r2SCAN on r2SCAN+rVV10 geometries gives a Cl atom (bonded to Si, and to Ti of the surface; Cl-Si 2.12 Å, Cl-surface Ti 2.77 Å) of intact adsorbed Si(nPr)Cl3 on clean TiN(100) surface (coverage 0.86 per nm²) (remark: at best metastable, as a reacted form is lower; a bond of the surface opens) a Bader charge on Cl in the ground state of -0.76 e, an atoms-in-molecules (AIM) charge on Cl with the core vacancy present and its charge counted of -0.10 e and an extra electrons in the adsorbate's Bader volumes with the core hole relative to the ground state (overestimate of charge transfer) of 0.51.